First-principles data

Ni4HfSc3 in I4/mmm, tetragonal by r²SCAN -> formation energy -0.46 eV atom⁻¹